Calculated properties

1. B₁₂LaSr (space group #225): r²SCAN first-neighbor distance r(B–B) 1.68 Å, nearest-neighbour bond length d(La–B) 3.06 Å, nearest-neighbour bond length d(Sr–B) 3.06 Å
2. K₂O₈PdSe₂ (space group #2): r2SCAN shifted to the HSE06 gap long-wavelength limit of the optical refractive index n_∞ 1.65, high-frequency dielectric constant 2.74, index of refraction at 589 nm 1.68, birefringence in the long-wavelength limit 0.115, birefringence at 589 nm 0.135, V_d 33
3. KMnP (space group P4/nmm): r2SCAN+rVV10 principal EFG component V_zz at the K site -0.085 ×10²¹ V/m², (V_xx − V_yy)/V_zz at the K site 0.00, K quadrupolar coupling constant C_Q (absolute value) 0.124 MHz, highest K NQR frequency 0.062 MHz, principal EFG component V_zz at the Mn site 2.82 ×10²¹ V/m², (V_xx − V_yy)/V_zz at the Mn site 0.00
4. AgPt₆Zn (space group #123): r²SCAN calculated band gap with SOC 0.00 eV
5. Ce2H2ICl3 (space group P3m1): r2SCAN+rVV10 stiffness matrix element C11 90.6 GPa, stiffness matrix element C12 24.8 GPa, stiffness matrix element C13 8.4 GPa, stiffness matrix element C33 25.8 GPa, stiffness matrix element C44 7.3 GPa, stiffness matrix element C14 -0.2 GPa
6. As₂HfTi₂ (space group #127): r²SCAN 5d-projected local density of states at the Fermi level per eV per hafnium atom 0.62, 3d-projected local density of states at the Fermi level per eV per titanium atom 0.65, 4s-projected local density of states at the Fermi level per eV per arsenic atom 0.008, 4p-projected local density of states at the Fermi level per eV per arsenic atom 0.071
7. Rh2PtInB (space group P4/mmm): r²SCAN mean Bader charge on rhodium atoms -0.25 e, mean Bader charge on platinum atoms -0.58 e, mean Bader charge on indium atoms 0.94 e, mean Bader charge on boron atoms 0.13 e
8. CoNiSr (space group #74): r²SCAN plasma frequency ω_p 3.25 eV, v_F,rms 3.58 ×10⁵ m/s, product of electrical resistivity ρ and carrier mean free path λ 18.9 ×10⁻¹⁶ Ω m², smallest intraband plasma frequency 3.09 eV, largest intraband plasma frequency 3.52 eV, resistivity scaling figure of merit ρλ for the best axis 14.8 ×10⁻¹⁶ Ω m²
9. LiMgO₄V (space group #63): r2SCAN shifted to the HSE06 gap index of refraction for a-polarized light (589 nm) 1.94, n (E ∥ b, λ = 589 nm) 2.01, RI at 589 nm (along c) 2.00
10. CrMn₂Pt₉ (space group #123): r²SCAN DOS(E_F) 0.93 per eV per atom
11. Ag3O2(SeO4) (space group Cmc21): r²SCAN plasma frequency ω_p 1.13 eV, v_F,rms 2.19 ×10⁵ m/s, product of electrical resistivity ρ and carrier mean free path λ 91.0 ×10⁻¹⁶ Ω m², smallest intraband plasma frequency 0.54 eV, largest intraband plasma frequency 1.79 eV, resistivity scaling figure of merit ρλ for the best axis 38.4 ×10⁻¹⁶ Ω m²
12. Al₂Cl₈CsTl (space group #148): r2SCAN+rVV10 3p orbital population per Cl atom (occupied states) 5.5, DOS-weighted average of E − E_VBM over occupied Cl 3p states -1.59 eV
13. Ag₂Cl₈RuSr (space group #2): r2SCAN+rVV10 electron effective mass 5.90 m_e
14. B₂LaOs₂ (space group #70): r²SCAN (remark: metallic, and in good metals electrons carry most of the heat) carrier thermal conductivity at room temperature according to the Wiedemann–Franz law 19 W m-1 K-1, B/G ratio 2.99, compressional wave velocity 4.95 km/s, shear sound velocity 2.38 km/s, mean sound speed 2.68 km/s, Debye temperature θ_D 321 K, minimum phonon thermal conductivity 0.87 W m-1 K-1
15. BaSrHgAs2 (space group Cmc21): HSE calculated direct band gap 0.71 eV, calculated band gap with SOC 0.67 eV, calculated lowest direct energy gap with spin–orbit effects 0.67 eV
16. CaNi₉Si₃ (space group #12): r²SCAN heat of formation -0.4 eV per atom
17. Ag₃Ba₂InSn₄ (space group #115): r²SCAN reflectance trough wavelength 720 nm, dip reflectivity R_dip 48 %
18. Zr₂(PO₄)₂(SO₄) (zirconium phosphate sulfate) (space group #9): r²SCAN bulk modulus B 76 GPa
19. Ni₂P₄Pd₂Ti₃ (space group #6): r²SCAN reflectance (λ = 450 nm) 50 %, reflectance (λ = 550 nm) 51 %, reflectance (λ = 633 nm) 52 %, reflectance (λ = 650 nm) 52 %
20. BaIn₃Ni₂ (space group #63): r²SCAN mean atomic volume 22 Å³/atom
21. CoS₆Ti₃ (space group #163): r²SCAN nearest-neighbour bond length d(Co–S) 2.41 Å, nearest-neighbour bond length d(Ti–S) 2.43 Å
22. Tl3LaNd2Te6 (space group C2/m): r2SCAN+rVV10 shifted to the HSE06 gap long-wavelength limit of the optical refractive index n_∞ 2.94, high-frequency dielectric constant 8.66, index of refraction at 589 nm 3.41, birefringence in the long-wavelength limit 0.012, birefringence at 589 nm 0.002, lowest photon energy with direct absorption coefficient α_dir ≥ 1 μm⁻¹ 2.31 eV
23. AsSb₂Sn₆Te₃ (space group #12): r2SCAN+rVV10 nearest-neighbour bond length d(Sn–As) 2.90 Å, nearest-neighbour bond length d(Sn–Sb) 3.03 Å, nearest-neighbour bond length d(Sn–Te) 3.10 Å
24. BiLaLi (space group #194): r2SCAN+rVV10 5d orbital population per La atom (occupied states) 2.3, mean energy of the filled lanthanum 5d states measured from the Fermi level -2.05 eV, 4f orbital population per La atom (occupied states) 0.1, mean energy of the filled lanthanum 4f states measured from the Fermi level -1.80 eV, 6s orbital population per Bi atom (occupied states) 1.6, mean energy of the filled bismuth 6s states measured from the Fermi level -11.27 eV